Simulation summary

[r2SCAN meta-GGA] LuNiGe2Si (Cmmm): signed spin polarisation of the current (majority +, minority −) = 0.0 %, smallest principal plasma frequency = 2.47 eV, max. eigenvalue of the ωp tensor = 5.15 eV, product of bulk resistivity and electron mean free path = 19.7 10⁻¹⁶ Ω m², resistivity times electron mean free path along the axis where the product is smallest = 14.3 10⁻¹⁶ Ω m², resistivity–mean free path product along the least favorable axis = 59.7 10⁻¹⁶ Ω m²
[r2SCAN+rVV10] Zr2SnSb3 (Pmc21): signed spin polarisation of the current (majority +, minority −) = 0.0 %, rms electron velocity at the Fermi level = 4.89 10⁵ m/s, smallest principal plasma frequency = 1.01 eV, product of bulk resistivity and electron mean free path = 34.3 10⁻¹⁶ Ω m², resistivity times electron mean free path along the axis where the product is smallest = 22.1 10⁻¹⁶ Ω m², resistivity–mean free path product along the least favorable axis = 182.8 10⁻¹⁶ Ω m²
[r2SCAN+rVV10] NdPtAsO (P4/nmm): signed spin polarisation of the current (majority +, minority −) = 0.0 %, rms electron velocity at the Fermi level = 6.29 10⁵ m/s, smallest principal plasma frequency = 0.71 eV, product of bulk resistivity and electron mean free path = 16.7 10⁻¹⁶ Ω m², resistivity times electron mean free path along the axis where the product is smallest = 11.2 10⁻¹⁶ Ω m², resistivity–mean free path product along the least favorable axis = 608.6 10⁻¹⁶ Ω m²
[r2SCAN meta-GGA] Ir2GaSi (Fm-3m): signed spin polarisation of the current (majority +, minority −) = 39 %, smallest principal plasma frequency = 6.45 eV, max. eigenvalue of the ωp tensor = 6.45 eV, product of bulk resistivity and electron mean free path = 10.0 10⁻¹⁶ Ω m², resistivity times electron mean free path along the axis where the product is smallest = 10.0 10⁻¹⁶ Ω m², resistivity–mean free path product along the least favorable axis = 10.0 10⁻¹⁶ Ω m²